Simulation summary

scalar-relativistic CCSD(T) predicts that an isolated pair of neutral Al and Pd atoms (lowest electronic state found, head-on collision, by centre-of-mass energy) (remark: not checked against measurements) has an apsis of the collision at 1000 eV of 0.521 Å and an apsis of the collision at 3000 eV of 0.3514 Å.
scalar-relativistic PBE0 predicts that the Ge–Au pair (neutral atoms, isolated) (lowest electronic state found, head-on collision, by centre-of-mass energy) (remark: not checked against measurements) has an apsis of the collision at 1000 eV of 0.678 Å and an apsis of the collision at 3000 eV of 0.501 Å.
scalar-relativistic ωB97M-V predicts that an isolated pair of neutral Ne and Ca atoms (lowest electronic state found, head-on collision, by centre-of-mass energy) (remark: not checked against measurements) has an apsis of the collision at 1000 eV of 0.3905 Å and an apsis of the collision at 3000 eV of 0.2376 Å.
scalar-relativistic ωB97M-V predicts that an isolated pair of neutral Ar and Zr atoms (lowest electronic state found, head-on collision, by centre-of-mass energy) (remark: not checked against measurements) has an apsis of the collision at 1000 eV of 0.550 Å and an apsis of the collision at 3000 eV of 0.3761 Å.
scalar-relativistic Hartree-Fock gives the O–Kr pair (neutral atoms, isolated) (lowest electronic state found, head-on collision, by centre-of-mass energy) (remark: not checked against measurements) an apsis of the collision at 1000 eV of 0.4205 Å and an apsis of the collision at 3000 eV of 0.2719 Å.
scalar-relativistic MP2 predicts that the Se–Ba pair (neutral atoms, isolated) (lowest electronic state found, head-on collision, by centre-of-mass energy) (remark: not checked against measurements) has an apsis of the collision at 1 eV of 2.040 Å, an apsis of the collision at 3 eV of 1.959 Å, an apsis of the collision at 10 eV of 1.779 Å, an apsis of the collision at 30 eV of 1.530 Å, an apsis of the collision at 100 eV of 1.221 Å and an apsis of the collision at 300 eV of 0.938 Å.
scalar-relativistic PBE0 gives an isolated pair of neutral Be and Ne atoms (lowest electronic state found, head-on collision, by centre-of-mass energy) (remark: not checked against measurements) an apsis of the collision at 1000 eV of 0.1995 Å and an apsis of the collision at 3000 eV of 0.1052 Å.
scalar-relativistic CCSD(T) predicts that the He–W pair (neutral atoms, isolated) (lowest electronic state found, head-on collision, by centre-of-mass energy) (remark: not checked against measurements) has an apsis of the collision at 300 eV of 0.4711 Å, an apsis of the collision at 1000 eV of 0.2973 Å and an apsis of the collision at 3000 eV of 0.1828 Å.
scalar-relativistic LDA predicts that the Ar–Bi pair (neutral atoms, isolated) (lowest electronic state found, head-on collision, by centre-of-mass energy) (remark: not checked against measurements) has an apsis of the collision at 300 eV of 0.888 Å, an apsis of the collision at 1000 eV of 0.636 Å and an apsis of the collision at 3000 eV of 0.4439 Å.
scalar-relativistic Hartree-Fock predicts that the Co–Cs pair (neutral atoms, isolated) (lowest electronic state found, head-on collision, by centre-of-mass energy) (remark: not checked against measurements) has an apsis of the collision at 10 eV of 1.785 Å, an apsis of the collision at 30 eV of 1.421 Å, an apsis of the collision at 100 eV of 1.108 Å, an apsis of the collision at 300 eV of 0.872 Å, an apsis of the collision at 1000 eV of 0.630 Å and an apsis of the collision at 3000 eV of 0.4523 Å.
scalar-relativistic r2SCAN predicts that the Sr–Lu pair (neutral atoms, isolated) (lowest electronic state found, head-on collision, by centre-of-mass energy) (remark: not checked against measurements) has an apsis of the collision at 1000 eV of 0.687 Å and an apsis of the collision at 3000 eV of 0.508 Å.
scalar-relativistic LDA predicts that an isolated pair of neutral Cd and Xe atoms (lowest electronic state found, head-on collision, by centre-of-mass energy) (remark: not checked against measurements) has an apsis of the collision at 1000 eV of 0.732 Å and an apsis of the collision at 3000 eV of 0.528 Å.
scalar-relativistic r2SCAN gives an isolated pair of neutral Se and Ru atoms (lowest electronic state found, head-on collision, by centre-of-mass energy) (remark: not checked against measurements) an apsis of the collision at 1 eV of 1.738 Å, an apsis of the collision at 3 eV of 1.678 Å, an apsis of the collision at 10 eV of 1.542 Å, an apsis of the collision at 30 eV of 1.354 Å, an apsis of the collision at 100 eV of 1.113 Å and an apsis of the collision at 300 eV of 0.878 Å.
scalar-relativistic r2SCAN gives an isolated pair of neutral In and Hf atoms (lowest electronic state found, head-on collision, by centre-of-mass energy) (remark: not checked against measurements; lacks spin-orbit coupling, which matters here) an apsis of the collision at 1 eV of 2.179 Å, an apsis of the collision at 3 eV of 2.038 Å, an apsis of the collision at 10 eV of 1.795 Å, an apsis of the collision at 30 eV of 1.526 Å and an apsis of the collision at 100 eV of 1.225 Å.
scalar-relativistic r2SCAN gives the Fe–Rb pair (neutral atoms, isolated) (lowest electronic state found, head-on collision, by centre-of-mass energy) (remark: not checked against measurements) an apsis of the collision at 1 eV of 2.069 Å, an apsis of the collision at 3 eV of 1.839 Å, an apsis of the collision at 10 eV of 1.540 Å, an apsis of the collision at 30 eV of 1.289 Å, an apsis of the collision at 100 eV of 1.022 Å and an apsis of the collision at 300 eV of 0.802 Å.
scalar-relativistic CCSD(T) gives the H–Pd pair (neutral atoms, isolated) (lowest electronic state found, head-on collision, by centre-of-mass energy) (remark: not checked against measurements) an apsis of the collision at 1 eV of 1.080 Å, an apsis of the collision at 3 eV of 1.010 Å, an apsis of the collision at 10 eV of 0.870 Å, an apsis of the collision at 30 eV of 0.700 Å, an apsis of the collision at 100 eV of 0.507 Å and an apsis of the collision at 300 eV of 0.3447 Å.